chalcopyrite CdGeAs₂ by PBEsol → volume 25.0 Å3/atom
SbTaS2Se2 (space group P-6m2) by PBE+D3(BJ) → density of states within about 0.4 eV of the Fermi energy 0.550 states/eV per atom
TaNb₃O₁₀ (space group #6) by PBEsol → CBM effective mass 1.12 m_0
MnGe (space group #198), (001) face, film thickness 7.0 Å by LDA → workfunction 4.57 eV
NaAgO₂ (space group #12), (100) face, film thickness 11.2 Å by PBEsol+D3(BJ) → E_vac − E_CBM 4.90 eV
Ba₄TiSn₃O₁₂ (space group #229) by rigid-ion Morse (force field) → Hill shear modulus 91.40 GPa, modulus of elasticity (Hill average) 229.4 GPa, highest zone-center phonon frequency of the computed cell 747.1 cm⁻¹, Hill-averaged Poisson ratio 0.255, longitudinal sound speed in the polycrystalline material 6.336 km s⁻¹, polycrystalline shear wave velocity 3.632 km s⁻¹
Mg₅Zn₂O₇ (space group #12), copper-on-magnesium substitution (Cu_Mg) (site 1 of 3), 20% Cu doping by PBE → net spin magnetic moment per cell 1 Bohr magnetons, max. atomic spin moment ms 0.586 Bohr magnetons
Bi₂Sb₄Se₆Te₃ (space group #12), 2D form, 2 ML by LDA → energy of cleavage 0.30 J m-2